Computed values

GW (G₀W₀@HSE06) run on Y2ScInO6 in R-3 finished: theoretical band gap = 6.1 eV
hybrid DFT (HSE06) run on AlGa3As3Sb in R3m, (0001) plane strained biaxially by -2.4% finished: strain normal to the (0001) plane = 1.208 %